Formula	Symmetry	Functional	Result
Rb$_{2}$MgBe$_{2}$Se$_{4}$	C2/m	DFT (r2SCAN)	quadrupole coupling size (Mg) 11.3 MHz; highest NQR line (Mg) 3.40 MHz; field gradient Vzz (Be) -0.26 ×10²¹ V/m²; field gradient's asymmetry (Be) 0.17; quadrupole coupling size (Be) 0.331 MHz; highest NQR line (Be) 0.166 MHz
C$_{14}$H$_{4}$Cl$_{2}$N$_{2}$O$_{6}$	P2$_{1}$/c	r2SCAN+rVV10	quadrupole coupling size (Cl) 73.0 MHz; highest NQR line (Cl) 37.0 MHz
LiScTeS$_{4}$	Imma	DFT (r2SCAN)	quadrupole coupling size (Sc) 5.52 MHz; highest NQR line (Sc) 1.18 MHz; field gradient Vzz (Te) -5.64 ×10²¹ V/m²; field gradient's asymmetry (Te) 0.39
TaCuSn$_{2}$	P4/nmm	DFT (r2SCAN)	quadrupole coupling size (Cu) 2.97 MHz; highest NQR line (Cu) 1.49 MHz
Ca2NiIr2	Immm	DFT (r2SCAN)	quadrupole coupling size (Ni) 13.5 MHz; highest NQR line (Ni) 7.78 MHz
ScTiB$_{4}$	P6/mmm	DFT (r2SCAN)	quadrupole coupling size (Ti) 8.60 MHz; highest NQR line (Ti) 1.84 MHz; field gradient Vzz (B) 0.41 ×10²¹ V/m²; field gradient's asymmetry (B) 0.00; quadrupole coupling size (B) 0.402 MHz; highest NQR line (B) 0.201 MHz
CsRbBeF$_{4}$	P2$_{1}$/m	DFT (r2SCAN)	quadrupole coupling size (Rb) 11.2 MHz; highest NQR line (Rb) 5.61 MHz; field gradient Vzz (Be) 0.107 ×10²¹ V/m²; field gradient's asymmetry (Be) 0.26; quadrupole coupling size (Be) 0.136 MHz; highest NQR line (Be) 0.069 MHz
Ca2Au3Ga4Bi	P-4m2	DFT (r2SCAN)	quadrupole coupling size (Bi) 415 MHz; highest NQR line (Bi) 69.2 MHz
C$_{24}$H$_{12}$Br$_{2}$F$_{8}$N$_{6}$O$_{2}$	P$\bar{1}$	r2SCAN+rVV10	quadrupole coupling size (Br) 635 MHz; highest NQR line (Br) 318 MHz
Ba$_{2}$Ca$_{2}$Bi$_{2}$Se	I4/mmm	r2SCAN+rVV10	quadrupole coupling size (Ca) 4.83 MHz; highest NQR line (Ca) 1.03 MHz; field gradient Vzz (Bi) -12.4 ×10²¹ V/m²; field gradient's asymmetry (Bi) 0.00; quadrupole coupling size (Bi) 127 MHz; highest NQR line (Bi) 21.1 MHz
SrLa$_{2}$Te$_{4}$	I$\bar{4}$2d	r2SCAN+rVV10	quadrupole coupling size (La) 25.4 MHz; highest NQR line (La) 5.33 MHz; field gradient Vzz (Te) -4.50 ×10²¹ V/m²; field gradient's asymmetry (Te) 0.68
Zr3Ti2Pt3	P63/mcm	DFT (r2SCAN)	quadrupole coupling size (Ti) 12.3 MHz; highest NQR line (Ti) 2.65 MHz
LaNiC$_{2}$ (lanthanum nickel carbide)	Cc	DFT (r2SCAN)	quadrupole coupling size (Ni) 6.10 MHz; highest NQR line (Ni) 3.46 MHz
KLi$_{2}$PSe$_{4}$	I$\bar{4}$2m	r2SCAN+rVV10	quadrupole coupling size (Li) 0.125 MHz; highest NQR line (Li) 0.063 MHz; field gradient Vzz (P) 0.11 ×10²¹ V/m²; field gradient's asymmetry (P) 0.00; field gradient Vzz (Se) 48.4 ×10²¹ V/m²; field gradient's asymmetry (Se) 0.11
LaMo(PO$_{4}$)$_{2}$	P$\bar{3}$m1	r2SCAN+U	quadrupole coupling size (Mo) 2.14 MHz; highest NQR line (Mo) 0.641 MHz; field gradient Vzz (P) -1.99 ×10²¹ V/m²; field gradient's asymmetry (P) 0.01
CaLaIn$_{2}$	P4/mmm	DFT (r2SCAN)	quadrupole coupling size (La) 33.5 MHz; highest NQR line (La) 7.17 MHz; field gradient Vzz (In) 4.35 ×10²¹ V/m²; field gradient's asymmetry (In) 0.18; quadrupole coupling size (In) 81.2 MHz; highest NQR line (In) 13.5 MHz
LaAs$_{2}$P$_{3}$	P2$_{1}$/m	DFT (r2SCAN)	quadrupole coupling size (As) 212 MHz; highest NQR line (As) 112 MHz
LaAlSi2	P-3m1	DFT (r2SCAN)	quadrupole coupling size (Al) 0.404 MHz; highest NQR line (Al) 0.121 MHz
Sc3V2Si3	P63/mcm	DFT (r2SCAN)	quadrupole coupling size (V) 3.74 MHz; highest NQR line (V) 0.801 MHz; field gradient Vzz (Si) 3.47 ×10²¹ V/m²; field gradient's asymmetry (Si) 0.22
Ba$_{2}$MnGaSe$_{5}$	Cmc2$_{1}$	r2SCAN+rVV10	quadrupole coupling size (Ga) 18.0 MHz; highest NQR line (Ga) 8.99 MHz
Ca$_{2}$RuO$_{4}$ (dicalcium ruthenate)	Pbca	DFT (r2SCAN)	quadrupole coupling size (Ru) 106 MHz; highest NQR line (Ru) 31.7 MHz
NaMnPaS$_{4}$	Imma	DFT (r2SCAN)	quadrupole coupling size (Mn) 19.9 MHz; highest NQR line (Mn) 5.36 MHz
MnPd$_{4}$Au$_{4}$	I4/mmm	DFT (r2SCAN)	quadrupole coupling size (Pd) 36.7 MHz; highest NQR line (Pd) 10.6 MHz
Nb$_{3}$V$_{3}$Sb$_{2}$	R32	DFT (r2SCAN)	quadrupole coupling size (V) 2.55 MHz; highest NQR line (V) 0.544 MHz; field gradient Vzz (Sb) 0.22 ×10²¹ V/m²; field gradient's asymmetry (Sb) 0.00; quadrupole coupling size (Sb) 2.85 MHz; highest NQR line (Sb) 0.854 MHz